First-principles data

| Crystal | Symmetry | Case | Theory | Remark | Result |
|---|---|---|---|---|---|
| Mg2Cd3ZnSe6 | Cm | neutral Mg vacancy (site 2 of 2), 36-atom cell, from the pure elements | PBEsol | - | formation energy 4.75 eV |
| Y6Ru5Ag | - | (001) film, about 7 Å thick ({110} on the underlying cubic axes), with Rh for the outermost Ru | HSE06 | - | theoretical band gap 0.00 eV |
| VLaN2 | P3121 | (10-10) face, 6.4 Å thick layer | HSE12s | doubtful | work function 2.98 eV |
| SrCuZnGe2 | P4/nmm | (100) surface, 4.3 Å film | HSE03 | - | theoretical band gap 0.00 eV |
| SnAg4Sb | P4/mmm | - | PET-OMAD-S (machine-learned potential) | - | lowest optical phonon at the zone centre (negative if imaginary) 48.47 cm⁻¹ |
| Al16Ir7Ti6 | Fm-3m | gold atom occupying an iridium lattice site (site 1 of 2), on 1 of 7 sublattice sites | HISS | - | density of states within about 0.4 eV of the Fermi level 0.262 states/eV per atom |
| β-indium(II) selenide | P63/mmc | iridium atom occupying a selenium lattice site, on 1 of 16 sublattice sites | HSE06+D3(BJ) | doubtful | net spin moment of the cell 1 μB |
| Sr2Ca2Zn3 | R-3m | neutral Zn vacancy (11-fold site), 28-atom cell | PBEsol | - | density of states within about 0.4 eV of the Fermi level 0.842 states/eV per atom |
| silver tetracyanoborate (AgBC4N4) | P-43m | - | SevenNet-l3i5 (machine-learned potential) | - | volume 19.4 Å³/atom |
| Fr2AgSbCl6 | Fm-3m | neutral O interstitial, 30-atom cell | HSE06 | - | theoretical widest gap near the Fermi level 1.743 eV; theoretical gap between filled and empty levels 1.743 eV; net spin moment of the cell 2 μB; largest spin moment on one atom 1.718 μB |
| Hf2CSb | P63/mmc | neutral Hf vacancy, 32-atom cell, from the pure elements | HSE06 | doubtful: it includes the strain energy of another functional's geometry | formation energy 3.91 eV |
| Ti3Ir2NiGa3 | P-62m | (10-10) surface, 18.4 Å film | r²SCAN-L | - | theoretical band gap 0.00 eV |
| IrTi2Ge2 | C2/m | zinc atom occupying a germanium lattice site (4-fold site), on 1 of 12 sublattice sites | r2SCAN | - | lattice constant a 9.637 Å; lattice constant b 3.896 Å; lattice constant c 9.439 Å; mean distance from the doped site to its 4 nearest neighbours 2.482 Å; change in volume per atom -0.109 % |
| RuNiAl12 | Amm2 | neutral Al vacancy (next to 9 Al, 1 Ni and 1 Ru), 28-atom cell | HSE06 | doubtful: a label or description may not fit the structure that was computed | density of states within about 0.4 eV of the Fermi level 0.302 states/eV per atom |
| La3Pt2NiSn3 | P-62m | (10-10) surface, 13.1 Å film | PBEsol | - | surface energy 1.20 J/m2 |
| HfZr5In6 | Immm | Nb substituting for Zr (site 3 of 3), 1 in 15 | r2SCAN | - | lattice constant a 4.418 Å; lattice constant b 8.883 Å; lattice constant c 13.26 Å; mean distance from the doped site to its 12 nearest neighbours 3.096 Å; change in volume per atom -0.709 % |
| Rh3WMg2 | P4/mmm | neutral tungsten-on-magnesium antisite defect, 24-atom simulation cell | r²SCAN+rVV10 | - | density of states within about 0.4 eV of the Fermi level 0.497 states/eV per atom |
| Hf2VCN2 | P3m1 | (11-20) surface, 9.4 Å film | HSE06 | - | work function 3.19 eV |
| BaCaMnTe3 | Cmcm | As substituting for Te (6-fold site), 1 in 18 | WC | not the ground state; doubtful: it includes the strain energy of another functional's geometry | substitution energy 0.90 eV |
| CrZr2HfN4 | I-4m2 | neutral zirconium-on-hafnium antisite defect, 32-atom simulation cell | PBEsol | - | density of states within about 0.4 eV of the Fermi level 0.394 states/eV per atom; spin polarisation near the Fermi level 26.21 %; net spin moment of the cell 11.01 μB; largest spin moment on one atom 2.513 μB |
| Mg4Zn12S4Te11I | Cm | - | PBEsol | doubtful | largest spin moment on one atom 0.000 μB |
| Ru3TaSi2 | P4/mmm | (101) face, 11.1 Å thick layer | r2SCAN | - | work function 4.26 eV |
| CuAg5 | P4/mmm | - | PBEsol | - | lowest optical phonon at the zone centre (negative if imaginary) 62.77 cm⁻¹ |
| PdZrSrTe3 | P21/m | (010) face, 8.2 Å thick layer | revTPSS | doubtful: it includes the strain energy of another functional's geometry | surface energy 0.61 J/m2 |
| Ti2Pt2SSe7 | P3m1 | Cl substituting for Se (site 6 of 7), 1 in 21 | HSE12 | doubtful: a missing or small moment may come from starting with too little spin, or none | density of states within about 0.4 eV of the Fermi level 0.223 states/eV per atom |
| ZrHf4C2N3 | I4mm | - | r2SCAN | - | formation energy -1.61 eV/atom |
| In2AlPAs2 | P-3m1 | neutral As vacancy, 24-atom cell, from the pure elements | optB88-vdW | doubtful: it includes the strain energy of another functional's geometry | formation energy 0.48 eV |
| Bi2FeBa3O9 | P-3m1 | - | r2SCAN | - | lattice constant a 5.943 Å; lattice constant c 7.306 Å |
| HgC4N2H4Br2 | C2/m | neutral nitrogen-site vacancy, 26-atom supercell, referenced to the pure elements | rVV10 | - | formation energy 1.43 eV |
| hafnium disilicide (HfSi2) | C2/c | beryllium atom occupying a silicon lattice site (next to 4 Hf and 4 Si), on 1 of 20 sublattice sites | PBEsol | - | substitution energy 0.51 eV |
| VTlCs2Se4 | I-42m | (100) face, 4.2 Å thick layer | vdW-DF2 | - | electron affinity 3.50 eV |
| SnNiHf4 | P4/mcc | germanium atom occupying a tin lattice site, on 1 of 4 sublattice sites | PBEsol | - | substitution energy -1.01 eV |